Computed values

| crystal | symmetry | functional | remark | energy of mixing from PdAuAgSn2 and PdAuAgIn2 in the P3m1 structure [meV/atom] |
|---|---|---|---|---|
| rhombohedral Pd₃Au₃Ag₃In₄Sn₂ | R3, rhombohedral | r2SCAN-L | doubtful: it includes the strain energy of another functional's geometry | -15.27 |
| rhombohedral Pd₃Au₃Ag₃In₅Sn | R3, rhombohedral | PBEsol | doubtful: the cell and its end members may not have kept one structure | -9.930 |